DFT results

crystal  symmetry  case  method  remark  result
rhombohedral Zr₂OsCo  R3̄m, #166  +3% biaxial strain in (110), no Poisson relaxation  PBEsol  not the ground state  density of states within about 0.4 eV of the Fermi level 0.661 states/eV per atom; largest spin moment on one atom 1.029 μB; energy relative to the unstrained cell 35.53 meV/atom; mean in-plane stress, positive in tension 10.76 GPa
orthorhombic Ta₂Nb₃Pt  Cmmm, #65  -  r²SCAN  -  bulk modulus 208 GPa
CoPtIr2Ge2Si6  Pm  -1% biaxial strain in the (001) plane  PBEsol  -  volume 15.1 Å³ per atom
rhombohedral Ta₂Fe₃Ni  R3̄m, #166  120° magnetic order  PBEsol  -  computed band gap 0.00 eV
IrSi2  Fm-3m  -  rSCAN  -  density of states within about 0.2 eV of the Fermi level 0.299 states/eV per atom; mean Fermi velocity 8.830 10⁵ m/s
orthorhombic TaVCo₆  Pmm2, #25  -  r²SCAN  doubtful  computed band gap 0.00 eV
trigonal SrPbMgH₆  P3m1, #156  -  HSE06  -  computed band gap 2.22 eV
monoclinic Rb₂Na₂AuBr₂Cl  P2/m, #10  -  vdW-DF3-opt2  -  computed smallest direct gap 2.542 eV
tetragonal Cs₂MoBr₅I  I4mm, #107  -1.5% (001) biaxial strain  PBEsol+DMFT  -  largest lasting moment of a d shell in the paramagnet 1.900 μB; largest instantaneous moment of a d shell 2.350 μB; mass enhancement of the quasiparticles 3.224
monoclinic C₁₂Br₈N₄S₂  C2/m, #12  -  r²SCAN+D3(BJ)  -  mean distance from the Br site to its first shell of neighbours 1.875 Å
ordered PbSe₀.₇₅Te₀.₂₅  -  2D slab  HSEsol  doubtful  electron affinity 3.11 eV
tetragonal V₂MnRu₃  P4/mmm, #123  -  PBEsol  not the ground state  formation energy -0.16 eV per atom